| crystal | system | theory | remark | impurity segregation energy with respect to the substitutional position in bulk Mo (negative = attractive) [eV] |
|---|---|---|---|---|
| bcc Mo symmetric tilt Σ9 (221)/[1-10] GB with Cr solute | most stable interstitial site, one solute atom per 0.89 nm² | DFT (r2SCAN) | this method missed its lab check | -0.64 |